{"formula": "AgInSnTe3Se", "sg": "P1", "xc": "PBEsol+D3(BJ)", "remark": "doubtful: it includes the strain energy of another functional's geometry", "energy relative to the composition-weighted average of AgInSnTe4 and AgInSnSe4 in their I-4 forms [meV per atom]": 6.084}